Calculated properties

The (211) facet of Hf1 Si4 Zr5 (space group P4/m, no. 83) was studied in r2SCAN, where its r2SCAN E_ads(H2O, molecular) equals -1.30 eV.